r2SCAN+rVV10 run on vacuum-separated HfO₂ (010) slab containing 6 cation layers and constructed from the monoclinic structure (space group P21/c), with 1 HF taken up on each face per 26 Å² cell (remark: not checked against measurements) finished: change from the bulk in the spacing between cation layers 1 and 2 (counted from the surface, mean of both faces) = 0.1 %, change from the bulk in the spacing between cation layers 2 and 3 (counted from the surface, mean of both faces) = 0.3 %, change from the bulk in the spacing between cation layers 3 and 4 (counted from the surface, mean of both faces) = -0.1 %
r2SCAN+rVV10 run on a free-standing (001) film of 5 cation layers cut from non-polar orthorhombic (Pbcn) Hf0.5Zr0.5O2, indexed on a 5.0 × 5.7 × 5.2 Å cell, Hf and Zr in alternate planes, bare (remark: this method missed its lab check) finished: change from the bulk in the spacing between cation layers 1 and 2 (counted from the surface, mean of both faces) = -1.1 %, change from the bulk in the spacing between cation layers 2 and 3 (counted from the surface, mean of both faces) = 0.6 %
r2SCAN+rVV10 run on free-standing (112) slab of tetragonal (P42/nmc) ZrO₂ with 8 cation layers, indexed on a 3.6 × 3.6 × 5.2 Å cell, with 1 HF taken up on each face per 37 Å² cell (remark: not checked against measurements; it may have no barrier to the lower form; only metastable) finished: change from the bulk in the spacing between cation layers 1 and 2 (counted from the surface, mean of both faces) = -7.8 %, change from the bulk in the spacing between cation layers 2 and 3 (counted from the surface, mean of both faces) = 3.4 %, change from the bulk in the spacing between cation layers 3 and 4 (counted from the surface, mean of both faces) = 0.5 %, change from the bulk in the spacing between cation layers 4 and 5 (counted from the surface, mean of both faces) = -1.3 %